Calculated properties

We ran BEEF-vdW on monoclinic ordered ZnSe0.25Te0.5S0.25 (Cm) and found that its formation energy is -0.59 eV per atom.
We ran r2SCAN on substitutional manganese on the lithium site in alpha-Li2O (substituted fraction x = 1/32) and found that its largest spin moment on one atom is 3.680 μB.
When Cl substituting for F in Fr2NaRhF6 (Fm-3m) (1 in 18) is calculated with r2SCAN, the lattice constant a is 9.002 Å, the mean distance from the doped site to its nearest neighbour is 2.293 Å and the change in volume per atom is 4.747 %.
When the rhombohedral Fe3AlGe(10-11) surface (R-3m) (d_slab = 12.6 Å) is calculated with PBEsol, the density of states within about 0.2 eV of the Fermi level is 0.645 states/eV per atom, the spin polarisation near the Fermi level is -30.18 % and the largest spin moment on one atom is 2.077 μB.
When substitutional phosphorus on the nitrogen site in trigonal HfMoN (P3m1) (substituted fraction x = 1/9) is calculated with PET-MAD-S 1.6 (machine-learned potential), the substitution energy is 1.18 eV.
We ran PBEsol on tetragonal MnRh2Ga4 (P4/mmm) and found that its density of states within about 0.4 eV of the Fermi level is 0.512 states/eV per atom and its largest spin moment on one atom is 2.090 μB.
We ran HSEsol on substitutional silicon on the gallium site (site 1 of 3) in orthorhombic Sc4Ga3Ge (Pmm2) (substituted fraction x = 1/12) and found that its density of states within about 0.4 eV of the Fermi level is 0.537 states/eV per atom.
We ran r²SCAN+rVV10 on Ta3As (P1) and found that its density of states within about 0.4 eV of the Fermi level is 0.541 states/eV per atom.
When orthorhombic CoRhCu2Al4 (Cmm2) is calculated with LDA (remark: doubtful: it includes the strain energy of another functional's geometry), the energy of mixing from RhCuAl2 and CoCuAl2 in the Cmme structure is 10.53 meV/atom.
We ran LDA on the monoclinic MgZr2(10-11) surface (C2/m) (d_slab = 10.9 Å) and found that its density of states within about 0.2 eV of the Fermi level is 1.019 states/eV per atom.
When cubic PuB12 (Fm-3m) is calculated with OFR2, the magnetic moment is 0.32 μB per atom.
When rhombohedral HoTlS2 (R-3m) is calculated with HSE06 (remark: not the ground state), the largest spin moment on one atom is 3.997 μB.